{"compound": "Ba3Mg3Pd3ZnCd2", "space_group": "Cm, no. 8", "method": "AM05", "remark": "doubtful: it includes the strain energy of another functional's geometry", "mixing energy relative to BaMgPdZn and BaMgPdCd in the R3m structure [meV per atom]": 1.348}